DFT results

We ran DFT (r2SCAN) on a neutral Tl vacancy defect in ClO$_3$Tl (space group R3m, #160) (35-atom simulation cell, with respect to the elemental phases) and found that its E$_{form}$ is 3.32 eV. We ran PET-OMat-S (machine-learned potential) on a neutral Te vacancy defect (site 2 of 2) in Al$_2$ClITe$_2$ (space group Cm, #8) (36-atom simulation cell, with respect to the elemental phases) (remark: doubtful: it includes the strain energy of another functional's geometry) and found that its E$_{form}$ is 2.34 eV. We ran MACE-MPA-0 (machine-learned potential) on a neutral Y-on-In antisite in Y3InN2 (space group P63/mmc) (36-atom cell, from the pure elements) and found that its E$_{form}$ is 1.02 eV. When neutral antisite Cs on the K sublattice in CsIn$_2$KPb$_2$ (space group P4mm, #99) (24-atom simulation cell, with respect to the elemental phases) is calculated with r2SCAN+rVV10, the E$_{form}$ is -0.14 eV. When a neutral Al vacancy (6-fold site) in Y3PdAl5 (space group P31m) (27-atom cell, from the pure elements) is calculated with hybrid DFT (HSE06) (remark: doubtful: it includes the strain energy of another functional's geometry), the E$_{form}$ is 2.62 eV. When a neutral P vacancy defect (next to 3 As, 3 Nb and 2 Ta) in As$_5$Nb$_2$P$_3$Ta$_2$ (space group Cm, #8) (36-atom simulation cell, with respect to the elemental phases) is calculated with MS0 (remark: doubtful: it includes the strain energy of another functional's geometry), the E$_{form}$ is 2.82 eV. When a neutral Zr vacancy in Zr2TaNbTe8 (space group P-3m1) (36-atom cell, from the pure elements) is calculated with optB88-vdW (remark: doubtful: it includes the strain energy of another functional's geometry), the E$_{form}$ is 4.68 eV. When a neutral La vacancy defect in AgCaLaSi$_3$ (space group Fmmm, #69) (24-atom simulation cell, with respect to the elemental phases) is calculated with SevenNet-0 (machine-learned potential), the E$_{form}$ is 3.56 eV. We ran LAK on a neutral Ni vacancy defect (site 8 of 8) in gamma-Ni$_{31}$Si$_{12}$ (in the silicon-rich limit, using a cell of 43 atoms) (remark: doubtful: it includes the strain energy of another functional's geometry) and found that its E$_{form}$ is 0.29 eV. When a neutral Zn vacancy defect (site 2 of 3) in Ga$_3$GeSr$_2$Zn$_4$ (space group C222, #21) (30-atom simulation cell, with respect to the elemental phases) is calculated with r2SCAN+SOC (remark: doubtful: it includes the strain energy of another functional's geometry), the E$_{form}$ is 1.33 eV. We ran hybrid DFT (HSE06) on a neutral S vacancy (2-fold site) in CaSn2S4 (space group Ama2) (28-atom cell, from the pure elements) and found that its E$_{form}$ is 0.73 eV. We ran hybrid DFT (HSE06) on a neutral W vacancy defect in O$_7$WY$_3$ (space group C222$_1$, #20) (44-atom simulation cell, with respect to the elemental phases) (remark: doubtful: it includes the strain energy of another functional's geometry) and found that its E$_{form}$ is 6.16 eV.